Simulation summary

When Li2TaO3 (C2/c) is calculated with SevenNet-l3i5 (machine-learned potential), the Γ-point frequency of the computational cell's topmost phonon branch is 540.1 cm⁻¹ and the relative energy vs. C2/m ordering is 10.34 meV atom⁻¹. When tetragonal thorium rhodium arsenide (ThRhAs) (P-42m, tetragonal) is calculated with SevenNet-l3i5 (machine-learned potential), the Γ-point frequency of the computational cell's topmost phonon branch is 211.0 cm⁻¹ and the relative energy vs. F-43m ordering is 367.8 meV atom⁻¹. When CrTiN2 (Cm) is calculated with MACE-MPA-0 (machine-learned potential), the Γ-point frequency of the computational cell's topmost phonon branch is 448.7 cm⁻¹. When trigonal potassium molybdenum osmium oxide (KMoOsO6) (P-31c, trigonal) is calculated with CHGNet 0.3.0 (machine-learned potential), the Γ-point frequency of the computational cell's topmost phonon branch is 580.2 cm⁻¹ and the relative energy vs. P312 ordering is -0.044 meV atom⁻¹. We ran PET-OMAD-S (machine-learned potential) on Mg2Hg2ZnTe5 (R3m) (R3m order with 12% unlike pairs) and found that its Γ-point frequency of the computational cell's topmost phonon branch is 270.2 cm⁻¹ and its energy per atom referenced to the R3m-ordered phase with 25% unlike pairs is -0.249 meV atom⁻¹. We ran SevenNet-0 (machine-learned potential) on CaMgAg3AuIn2 (R3m) (R3m order with 50% unlike pairs) and found that its Γ-point frequency of the computational cell's topmost phonon branch is 208.8 cm⁻¹. When K2NaLaF6 (P4/mcc) is calculated with PET-MAD-S 1.6 (machine-learned potential), the Γ-point frequency of the computational cell's topmost phonon branch is 512.7 cm⁻¹ and the relative energy vs. I4/m ordering is 54.10 meV atom⁻¹. We ran PET-MAD-S 1.6 (machine-learned potential) on orthorhombic gold germanide (Au3Ge) (Pmmn, orthorhombic) (remark: doubtful: it relaxed to a cell whose proportions differ from the given one's by over 8%) and found that its Γ-point frequency of the computational cell's topmost phonon branch is 142.5 cm⁻¹. When orthorhombic cadmium tin antimonide (CdSnSb2) (Amm2, orthorhombic) is calculated with PET-OMat-S (machine-learned potential), the Γ-point frequency of the computational cell's topmost phonon branch is 170.2 cm⁻¹ and the relative energy vs. I-42d ordering is 33.62 meV atom⁻¹. We ran MACE-MPA-0 (machine-learned potential) on rhombohedral manganese oxide (MnO) (R-3m, rhombohedral) (biaxial ε_∥ = -3.6%, (0001) plane) and found that its Γ-point frequency of the computational cell's topmost phonon branch is 475.2 cm⁻¹. We ran SevenNet-l3i5 (machine-learned potential) on AlCrRh4Ga2 (P4/mmm) and found that its Γ-point frequency of the computational cell's topmost phonon branch is 307.3 cm⁻¹. When CmS2 (P21/m) (-0.8% uniaxial strain along [001]) is calculated with GGA-PBEsol, the Γ-point frequency of the computational cell's topmost phonon branch is 305.1 cm⁻¹, the highest spin magnetic moment among all atomic sites is 6.536 μ_B, the strain energy per atom is 0.547 meV atom⁻¹ and the uniaxial stress σ (positive in tension) is -1.119 GPa. When orthorhombic gold niobium telluride (Au3NbTe4) (Imm2, orthorhombic) is calculated with SevenNet-0 (machine-learned potential), the Γ-point frequency of the computational cell's topmost phonon branch is 196.3 cm⁻¹ and the relative energy vs. P-43m ordering is 86.74 meV atom⁻¹. When orthorhombic AgGa6Sn intermetallic (Cmmm, orthorhombic) (chemically ordered, Cmmm) is calculated with MACE-MPA-0 (machine-learned potential), the Γ-point frequency of the computational cell's topmost phonon branch is 141.6 cm⁻¹. When tetragonal Sn2MnTe2F2 (P-4m2, tetragonal) is calculated with SevenNet-l3i5 (machine-learned potential), the Γ-point frequency of the computational cell's topmost phonon branch is 177.5 cm⁻¹. When monoclinic C2CdN2Se2 (P2_1/c, monoclinic) is calculated with PET-MAD-S 1.6+D3(BJ) (machine-learned potential), the Γ-point frequency of the computational cell's topmost phonon branch is 2159 cm⁻¹.